First-principles data

* carbon tetrabromide (space group No. 36): HSE06+D3 calculated minimum direct band gap 4.469 eV
* B3 magnesium telluride, under biaxial strain of +1% in the (110) plane, other dimensions fixed: GGA-PBEsol calculated minimum direct band gap 2.224 eV [experimental value: unstrained MgTe (zincblende, F-43m): band gap 3.4 eV (direct, low temperature)]
* Bi8SeS5Te6 (space group Pm): HSE06+D3(BJ) (remark: doubtful: differences from other cells or methods may come from unequal k-meshes, smearings or other settings) calculated minimum direct band gap 0.716 eV
* ZnHg<sub>5</sub>STe<sub>5</sub> (space group No. 156): r2SCANh (remark: doubtful: the run may have ended in a false, metastable or unconverged electronic or spin state) calculated minimum direct band gap 0.217 eV
* C<sub>4</sub>H<sub>4</sub>O<sub>2</sub> (space group No. 4), biaxially strained by +3% in the (001) plane: r2SCAN+rVV10 calculated minimum direct band gap 3.940 eV
* ZrYNO<sub>2</sub> (space group No. 24), pressurized to 4 GPa: HSE calculated minimum direct band gap 4.059 eV, reciprocal of the direction-averaged inverse hole effective mass 1.002 m_e
* K2Cu3Br5 (space group C2/m): HSE calculated minimum direct band gap 3.113 eV
* TeAsBr (space group No. 156), in the unit cell of TeAsI: GW (G₀W₀@r2SCAN) calculated minimum direct band gap 1.905 eV
* TaScS<sub>4</sub> (space group No. 10), biaxially strained by +0.8% in the (100) plane: HISS+SOC calculated minimum direct band gap 1.248 eV
* carbon dioxide (space group No. 136), pressurized to 1.5 GPa: DD-r2SCANH calculated minimum direct band gap 12.31 eV
* POF (space group No. 4), ε_[001] = +1.2%, uniaxial: revM06 calculated minimum direct band gap 7.365 eV
* Al<sub>8</sub>GaInAs<sub>4</sub>P<sub>6</sub> (space group No. 6), biaxially strained by +1.5% in the (001) plane: HSE calculated minimum direct band gap 2.147 eV, strain-induced change in total energy 5.254 meV/atom, average in-plane normal stress (+ tensile, − compressive) 2.695 GPa